Simulation summary

formula	system	method	remark	result
near-interfacial V_O defect with one F atom added, a-HfO2 on a-InGaZnO4	5.7 Å into the amorphous HfO2 from interface 1	r2SCAN	one site in one model; a lower structure may be missing; not checked against measurements	detachment energy of fluorine as a free atom when the Fermi level lies at the valence band edge of amorphous InGaZnO4 3.20 eV; dissociation energy for release of a free F atom, EF at midgap of a-InGaZnO4 3.96 eV; binding energy Eb referenced to an isolated F atom, positive for a bound state, for the Fermi level at the conduction band minimum of amorphous InGaZnO4 4.71 eV
near-interfacial V_O defect with one F atom added, a-Al2O3 on a-InGaZnO4	2.4 Å into the amorphous InGaZnO4 from interface 1	HSE06	one site in one model; a nearby site is lower; a lower state of another sort isn't counted; a lower structure may be missing; not checked against measurements	detachment energy of fluorine as a free atom when the Fermi level lies at the valence band edge of amorphous InGaZnO4 3.00 eV; dissociation energy for release of a free F atom, EF at midgap of a-InGaZnO4 4.31 eV; binding energy Eb referenced to an isolated F atom, positive for a bound state, for the Fermi level at the conduction band minimum of amorphous InGaZnO4 5.62 eV
near-interfacial V_O defect with one F atom added, a-Al2O3 on a-In3GaZn2O8	0.4 Å into the amorphous In3GaZn2O8 from interface 1	r2SCAN	one site in one model; not checked against measurements	energy gain on capture of a free F atom (positive if bound) without change of the charge state +1 6.34 eV
near-interfacial V_O defect with one F atom added, a-SiO2 on a-InGaZnO4	0.8 Å into the amorphous InGaZnO4 from interface 1	r2SCAN	one site in one model; a lower structure may be missing; not checked against measurements	detachment energy of fluorine as a free atom when the Fermi level lies at the valence band edge of amorphous InGaZnO4 4.31 eV; dissociation energy for release of a free F atom, EF at midgap of a-InGaZnO4 5.07 eV; binding energy Eb referenced to an isolated F atom, positive for a bound state, for the Fermi level at the conduction band minimum of amorphous InGaZnO4 5.82 eV
complex of added fluorine and a trivalent silicon center (back-bonded to three C) near the interface in SiO2-covered 4H-SiC(1-100)	0.3 Å into the 4H-SiC from interface 1	HSE06	one site in one model; the site was built around H, so may be tight; a lower structure may be missing; not checked against measurements	energy gain on capture of a free F atom (positive if bound) without change of the charge state 0 6.36 eV; energy required to remove the bound F as a free atom when the Fermi level lies at the 4H-SiC valence band maximum (VBM) 4.79 eV; binding energy with respect to free atomic fluorine for a mid-gap Fermi level in 4H-SiC (positive means favourable) 6.36 eV; F binding energy Eb (free-atom reference, positive if bound, EF at the 4H-SiC CBM) 6.18 eV
nitrogen-incorporated SiO2 on Si(001)	Si dangling bond (backed by three Si, a model of the Pb1 centre) with added F near the interface, 0.6 Å into the Si from interface 2	HSE06	one site in one model; the site was built around H, so may be tight; a lower structure may be missing; not checked against measurements	energy gain on capture of a free F atom (positive if bound) without change of the charge state 0 5.69 eV; BE relative to gas-phase atomic F (EF − EV = 0 in Si, positive = favorable binding) 5.69 eV; F binding energy with respect to the isolated atom, Fermi energy at the centre of the Si band gap (positive if binding is favourable) 5.69 eV; E_bind (isolated F atom reference, EF = E_CBM(Si), > 0 if bound) 5.44 eV